Within DFT (PBE), manganese(II) metaphosphate (I-42m, #121) is found to have a magnetic moment of 0.00 μB/atom.
Within r2SCAN meta-GGA, Sc2GaN3 (Cmc21, #36) is found to have a magnetic moment of 0.00 μB/atom.
Within r2SCAN+U, Li2MnCr2F10 (P42nm, #102) is found to have a magnetic moment of 0.00 μB/atom.
Ta2Ni3Ge (P63/mmc, #194) was studied in r2SCAN meta-GGA, where its magnetic moment equals 0.50 μB/atom.
CaVO2 (Fd-3m, #227) was studied in r2SCAN meta-GGA, where its magnetic moment equals 0.00 μB/atom.
Within HSEsol, CsCuTe (Cmcm, #63) is found to have a magnetic moment of 0.00 μB/atom.
Within r2SCAN meta-GGA, Li2BaSe2 (I4/mmm) is found to have a magnetic moment of 0.00 μB/atom.
RbMgP (P4/nmm) was studied in r2SCAN+rVV10, where its magnetic moment equals 0.00 μB/atom.